First-principles data

La<sub>3</sub>Ir<sub>2</sub>Ga<sub>3</sub> intermetallic (space group Cmcm) by r2SCAN => N_5d(E<sub>F</sub>) of La in states/(eV·La atom) 0.76, N_4f(E<sub>F</sub>) of La in states/(eV·La atom) 0.11, N_5d(E<sub>F</sub>) of Ir in states/(eV·Ir atom) 0.44, N_4s(E<sub>F</sub>) of Ga in states/(eV·Ga atom) 0.047, N_4p(E<sub>F</sub>) of Ga in states/(eV·Ga atom) 0.57
CePdCl<sub>6</sub> (cerium palladium chloride) (space group P-1) by r²SCAN+rVV10 => effective mass of holes at 23° to the ab-plane normal 2.9 m0, hole effective mass m<sub>h</sub>* at 13° from [010] 7.3 m0, hole effective mass m<sub>h</sub>* at 8° from the (100) normal 16 m0
Ac<sub>2</sub>Ta<sub>2</sub>O<sub>7</sub>Cl<sub>2</sub> (space group C2/m) by r2SCAN => Ac 6d electron count per atom (filled states) 1.1, barycentre of the filled part of the Ac 6d band referenced to the valence band edge E<sub>v</sub> -2.43 eV, Ac 5f electron count per atom (filled states) 0.4, barycentre of the filled part of the Ac 5f band referenced to the valence band edge E<sub>v</sub> -1.91 eV, Ta 5d electron count per atom (filled states) 2.3, barycentre of the filled part of the Ta 5d band referenced to the valence band edge E<sub>v</sub> -3.51 eV
Tl<sub>2</sub>TaCl<sub>4</sub>F<sub>2</sub> (space group C2/m) by r²SCAN+rVV10 shifted to the HSE06 gap => static refractive index n(0) 1.98, electronic contribution to the dielectric constant 3.93, refractive index n (λ = 589 nm) 2.09, Δn (long-wavelength limit) 0.063, refractive-index anisotropy at 589 nm 0.137, direct absorption onset at α = 1 μm⁻¹ 2.29 eV
AgAu<sub>3</sub> intermetallic (space group I4/mmm) by r2SCAN => elastic stiffness C11 159 GPa, elastic stiffness C12 131 GPa, elastic stiffness C13 129 GPa, elastic stiffness C33 160 GPa, elastic stiffness C44 34.4 GPa, elastic stiffness C66 34.9 GPa
CaPt<sub>4</sub>Ga<sub>6</sub> intermetallic (space group P-6m2) by r2SCAN => volume per atom 17.0 Å³/atom
Cs<sub>2</sub>MgTe<sub>2</sub> (cesium magnesium telluride) (space group Ibam) by r²SCAN+rVV10 => hole mass parallel to the c-axis 1.1 m0, hole effective mass along [010] 1.3 m0, hole effective mass along a 2.9 m0
CaMg8Ni4 (space group I4/mmm) by r2SCAN => V<sub>zz</sub> at the Ca nucleus 0.99 ×10²¹ V/m², quadrupole asymmetry parameter for calcium 0.00, Ca quadrupolar coupling constant C<sub>Q</sub> (absolute value) 0.973 MHz, Ca NQR frequency ν<sub>NQR</sub> (highest line) 0.208 MHz, V<sub>zz</sub> at the Ni nucleus -3.69 ×10²¹ V/m², quadrupole asymmetry parameter for nickel 0.08
Cs<sub>2</sub>Ho<sub>2</sub>PuSe<sub>6</sub> (cesium holmium plutonium selenide) (space group C2/m) by r²SCAN+rVV10 (remark: 4f levels left out) => energy above hull (E<sub>hull</sub>) 19 meV/atom, mass per unit volume 5.82 g/cc, total moment (4f moments not included) 0.00 μB per formula unit
La<sub>4</sub>InTe<sub>2</sub>Se (space group P2/m) by r²SCAN+rVV10 => reflectivity for light of wavelength 450 nm 23 %, reflectivity for light of wavelength 550 nm 32 %, reflectivity for light of wavelength 633 nm 36 %, reflectivity for light of wavelength 650 nm 37 %
La<sub>6</sub>AsTe<sub>5</sub> (space group C2/m) by r²SCAN+rVV10 => mean La Bader volume 24.6 Å3, mean As Bader volume 36.2 Å3, mean Te Bader volume 42.6 Å3
Ti<sub>5</sub>Co<sub>4</sub>Ga intermetallic (space group P4/mmm) by r2SCAN => mean imaginary dielectric constant ε₂ due to interband transitions at wavelengths of 800 to 2500 nm 28
La2AgSn (space group P4/mmm) by r2SCAN => imaginary dielectric function ε<sub>2</sub> (interband only) at 3 eV 11, imaginary dielectric function ε<sub>2</sub> (interband only) at 5 eV 7.5
Ba2Pt4Bi3Sb (space group P-4m2) by r²SCAN+rVV10 => volume-normalized absorption cross section of a small nanosphere in water (400–700 nm) 21 μm²/μm³, volume-normalized absorption cross section of a small nanosphere in water (700–1350 nm) 7.4 μm²/μm³
Pd<sub>2</sub>Au<sub>13</sub> intermetallic (space group P-1) by r2SCAN => volume per atom 17.1 Å³/atom
Ba<sub>2</sub>SnSbO<sub>6</sub> (space group Fm-3m) by r2SCAN => DOS at the Fermi level 0.082 per eV per atom